tetragonal TiNbZn2 in P4/mmm, tetragonal by PET-OMAD-S (machine-learned potential) → bulk modulus 134 GPa
trigonal Ti3TaZn2 in P-3m1, trigonal by HSE06 → volume per atom 16.1 Å³ per atom